Compound; Symmetry; System; Theory; Remark; Result
neutral hydrolysis in water of the Ti–O bond in the Ti silicate cluster model Ti(OSiH3)2(OH)–OSiH3; -; microsolvated by 3 additional waters, hydrolysis in pure water; ωB97M-V/SMD//B3LYP-D4; "this method missed its lab check; the change with temperature is unreliable; the metal has fewer neighbors than in many solids, so may react far more easily than its film; the metal may hold too few waters; ωB97M-V's barriers on metals are below measured ones; forms with a further bridge, which can be much lower, were left out"; "Δ‡G at 80 °C (greatest increase from the reactants or any preceding local minimum) 61.4 kJ/mol; decadic logarithm of the Eyring–Polanyi rate per bond in s⁻¹ at 80 °C in neat water 3.8; Δ‡G at 160 °C (greatest increase from the reactants or any preceding local minimum) 77.6 kJ/mol; decadic logarithm of the Eyring–Polanyi rate per bond in s⁻¹ at 160 °C in neat water 3.6"
reaction Ru(C2H5)Cp(CO)2* + O* → Ru(C2H5)(CO)2* + cyclo[CH(O)CHCHCHCH]* on Ru(10-11); -; -; RPBE//rev-vdW-DF2; "the saddle is only one stage's, and another may be higher; the barrier may be far too high, as the path may not begin at the reactant's lowest pose; DFT didn't follow the whole path"; activation energy Ea (reference: reactants adsorbed separately) 1.52 eV
Ti substituting for Ru at the Σ7 (321)[-111] symmetric tilt grain boundary in CsCl-type RuAl; -; one solute atom per 1.00 nm²; RPBE; not checked against measurements; ΔW_sep per solute atom (Rice-Wang), solute at the most stable site of either fracture surface, negative for embrittlement -0.18 eV
substrate-free ZrO2 film 6 cation layers thick, cut parallel to the (101) plane of the tetragonal P42/nmc crystal; -; hkl for a 3.6 × 3.6 × 5.2 Å cell, adsorbate-free, 2 Zr → Lu substitution + 1 O vacancy per 45 Å² cell, Lu in cation layer 1 from the surface; LDA on r2SCAN+rVV10 geometries; "the same calculation in r2SCAN+rVV10 missed its lab check; the doped film is only metastable with the dopants in the middle"; segregation energy of Lu from the film's middle, negative if favorable -0.324 eV per Lu
freestanding rutile-type TiO2 (P42/mnm) nanosheet with (001) faces and a thickness of 10 cation layers; -; cell: 2×2, cell area: 84 Å², HF uptake: 8 per face per cell; one-shot HSE06 on r2SCAN+rVV10 orbitals and geometries; "not checked against measurements; sensitive to the arrangement of H"; ionisation potential shift relative to the clean slab (measured from the bulk valence band maximum, averaged over the two faces) 1.71 eV
wurtzite GaN; P63mc; Sn on Ga's site next to interstitial H, net spin 1 μB at charge +1 and 0 μB at charge 0, in a metastable form at charge +1; DD-r2SCAN; "one charge is never the lowest (negative U); from an extrapolated curve; such barriers missed their lab check, and real ones can be far lower"; classical barrier for electron capture at charge state +1 (configuration-coordinate diagram) 0.24 eV
GaP; -; complex formed by P-site O and P-site O, defect charge of +2; r2SCAN meta-GGA; -; "QTAIM charge of a single Ga atom 1.2 Å away from the defect centre 1.23 e; average Bader charge of 4 Ga atoms 2.7 Å from the defect center 1.00 e; average Bader charge of 2 P atoms 3.1 Å from the defect center -0.80 e; average Bader charge of 2 P atoms 3.4 Å from the defect center -0.80 e; average Bader charge of 3 P atoms 4.2 Å from the defect center -0.80 e; average Bader charge of 2 Ga atoms 4.6 Å from the defect center 0.78 e"
gas-phase protonolysis TS for Al(CH3)2Cl + CH3C(O)OH → Al(CH3C(O)O)(CH3)2 + HCl; -; on the singlet potential energy surface; ωB97X-D3(BJ); -; "length of the Al-Cl bond being cleaved 2.82 angstrom; order of the breaking aluminum-chlorine bond from Mayer analysis 0.26; length of the H-O bond being cleaved 1.75 angstrom; order of the breaking hydrogen-oxygen bond from Mayer analysis 0.04; incipient Al–O bond distance 1.83 angstrom; Mayer bond order (MBO) of the Al–O bond being formed 0.93"
InGaZnO4; -; lattice O atom given an initial recoil energy, layered, Ga/Zn-ordered structure, axes b < a < c, bonded to 3 In and 1 Zn, 182-atom cell at 0 K, kicked along [-0.12 -1 0.98], 48° from pointing at a bonded neighbour, on a line that passes 0.6 Å from the Ga atom 4.5 Å ahead; r2SCAN molecular dynamics; may be off, as a trajectory didn't conserve energy well; highest kinetic energy reached by any atom except the primary knock-on atom after a recoil of 15.7 eV 1.9 eV
CoSi2; Fm-3m; cleavage fracture on a (111) plane decorated with P_Si substitutional defects, C1 fluorite type, P density 2.05 nm⁻² (1/4 planar primitive cells), cell kept neutral, split between atomic planes 1.53 Å apart, Si as the outermost layer on each side; r2SCAN+rVV10 on r2SCAN geometries; not checked against measurements; "change in unrelaxed cleavage energy per P atom with respect to the pristine crystal -0.92 eV; σ_max of the rigid traction–separation curve (estimated at the r²SCAN peak position) 30.4 GPa; relative change in peak traction compared with the pure crystal, estimated at the r2SCAN peak opening -4.4 %"
amorphous In-Ga-Zn oxide (In:Ga:Zn = 1:4:1); -; "O atom (neighbours Ga at 1.77 Å (which has 4 O), Zn at 1.89 Å (3 O), Zn at 1.97 Å (4 O); 2.94 Å from the defect) at an O vacancy (charge +2; the missing O was bonded to 3 Ga; nearest metals Ga at 2.3 Å, Ga at 2.3 Å, Ga at 2.9 Å, Zn at 3.0 Å and Ga at 3.0 Å), 1 eV broadening, energy scale calibrated to ZnO's measured peak"; r2SCAN with a full core hole; "not checked against measurements; a learned potential made the glass; includes a lasting rearrangement of the glass"; "O K-edge XANES peak height (absolute cross section, peak 1 of 3) 1.05 Mb; X-ray absorption cross-section σ at the 2nd of 3 O K-edge peaks 0.88 Mb; O K-edge XANES intensity at the top of peak 3 of 3 (as a cross section) 0.43 Mb"
zinc-blende ZnS(110), with one H2S for each top Zn, a third of them split into SH and H; -; band of the S-H stretch of weakly hydrogen-bonded SH2 bonded to Zn (one mode per cell) at the reacting site after the step S-H* + HfCl4 → S-HfCl3* + HCl, 1.2 nm² cell; GGA-PBEsol; the product may have lower forms; harmonic vibrational wavenumber ν̃ 2159 cm^-1
RuSi; Pm-3m; under uniaxial strain perpendicular to (100), in-plane lattice parameters fixed; r2SCAN meta-GGA; "run without spin, though a magnetic state lies lower at the highest stress; past the first instability in r2SCAN"; "σ_true (tension, ε = 48%) 47.7 GPa; σ_true (tension, ε = 51%) 47.0 GPa"
Sn_W in a-Ni55W45; -; avg. over sites; RPBE on r2SCAN geometries; "not checked against measurements; a learned potential made the glass; only 1 site gave a value; sites were chosen for an easy hop of the host's atom"; "binding energy to a neighboring W vacancy (positive = attractive) 0.62 eV; energy barrier for hopping into an adjacent W vacancy 0.16 eV"
gas-phase protolytic ligand exchange between MoF5 and HN(CH3)2 forming Mo(N(CH3)2)F4 and HF; -; -; ωB97M-V//ωB97X-D3(BJ); this method missed its lab check on transition metals' reaction enthalpies; "ΔH_rxn at 298 K -49.7 kJ/mol; ΔG_rxn (100 °C, 1 bar) -35.6 kJ/mol; ΔG_rxn (200 °C, 1 bar) -32.2 kJ/mol; ΔG_rxn (300 °C, 1 bar) -28.9 kJ/mol; ΔG_rxn (400 °C, 1 bar) -25.9 kJ/mol"
SiO2 on Si0.75Ge0.25(001) strained to the silicon lattice; -; Si dangling bond (backed by two Si and one Ge, a centre of the Pb family) with As in place of the Si near the interface, at a depth of 0.9 Å in the Si0.75Ge0.25 from interface 1; HSE06 hybrid DFT; "one site in one model; not checked against measurements"; passivation reaction energy (negative if exothermic) exchanging atoms with grey As and Si (Fermi level at mid-gap of Si0.75Ge0.25) -1.51 eV
near-interface V_O, amorphous Al2O3 on 1L WSe2; -; z = 4.3 Å into a-Al2O3 (z = 0 at interface 2), bonding neighbors: 3 Al; HSE06+D3(BJ); "one site in one model; one charge is only metastable; the glass itself may hold the carrier; includes a wider rearrangement of the stack; the defect moves or rebonds away from this site; not converged with the cell's size; a lower structure may be missing; this method missed its lab check; includes rebonding"; total mass-weighted displacement, +2/0 10.4 amu^½ Å
H-terminated Ge(110) (one H per top Ge atom) with 8.8 H per nm² replaced by Cl; -; cell area 1.36 nm²; r2SCAN+rVV10; -; "mean net atomic charge (Bader) of added Cl with 1 Ge neighbours -0.50 e; d(Cl-Ge), mean for added Cl bonded to 1 Ge 2.144 angstrom"
gaseous HNO3; -; name: nitric acid; binary-encounter-Bethe (BEB) theory on G0W0 levels//ωB97X-D3(BJ); not checked against measurements; "electron-impact total ionization cross section (TICS) at 15 eV 0.308 Å²; electron-impact total ionization cross section (TICS) at 20 eV 1.22 Å²; electron-impact total ionization cross section (TICS) at 30 eV 3.12 Å²; electron-impact total ionization cross section (TICS) at 50 eV 5.18 Å²; electron-impact total ionization cross section (TICS) at 70 eV 6.00 Å²; electron-impact total ionization cross section (TICS) at 100 eV 6.30 Å²"
GaAl7N8; Cm; Al-site Ca, ordered compound, not a random alloy, Wyckoff site 2a, 4 × N at d_avg = 1.90 Å; r2SCAN with HSE06 band edges + a polaron self-interaction correction; "the host's gap may be too narrow; this method missed its lab check"; "(0/−1) level relative to the valence band maximum 1.37 eV; (0/−1) level's depth below the conduction band minimum 3.86 eV"
BiSbTe3; P2/m; Ru interstitial, atomically ordered alloy, growth limit most favourable to defect formation, ruthenium chemical potential of -0.92 eV measured from the element; r2SCAN+rVV10 with HSE06 band edges; "an unsure finite-size correction; a lower state may be missing; not checked against measurements"; "formation energy at the VBM for charge state +2 1.88 eV; formation energy at the VBM for charge state +1 2.19 eV; formation energy at the VBM for charge state 0 2.61 eV; formation energy at the VBM for charge state -1 3.17 eV; formation energy at the VBM for charge state -2 3.47 eV; defect formation enthalpy with the Fermi energy at midgap 2.48 eV"
C; Fd-3m; Zn on C's site, charge -1, spin 1/2, about C3v symmetry, nucleus: C with 4 C at 1.51 to 1.56 Å, 4.15 Å from the atom with the most spin, mean of 3 alike; HSE06 hybrid DFT; -; "¹³C isotropic hyperfine parameter a_iso 3.83 MHz; ¹³C anisotropic hyperfine parameter b (A∥ = a + 2b) 1.85 MHz; Voronoi spin population of the atom 0.013 electrons; site-projected net spin of s character (PAW sphere) 0.001 electrons; spin-up minus spin-down p occupation in the atom's PAW sphere 0.007 electrons"
(101)-oriented alpha-cristobalite SiO2 with a silanol number of 4.9 OH/nm2 (all single silanols); -; "reaction O-SnI3* + H2O → O-SnI2(OH)* + HI (co-reactant's ligand exchange; following O-H* + SnI4 → O-SnI3* + HI; the grafted Sn is bonded to one O of the surface), simulation cell of area 1.63 nm²"; transition-state theory on rev-vdW-DF2//r2SCAN+rVV10; "r2SCAN+rVV10 missed its lab check on barriers; the products lie above the transition state; the saddle may be that of another motion"; "log10 k for the surface reaction of the adsorbed reactant (k in s⁻¹, 300 °C) 3.3; log10 k for the surface reaction of the adsorbed reactant (k in s⁻¹, 400 °C) 4.5"
Mo3Si; Pm-3n; additional atom of tin, kick-out configuration on an Si site; r2SCAN meta-GGA; -; "q_Bader(Sn) -0.31 e; local magnetic moment on Sn 0 μB; Ω_rel 28.5 Å^3; minimum Sn-Mo distance 2.78 angstrom"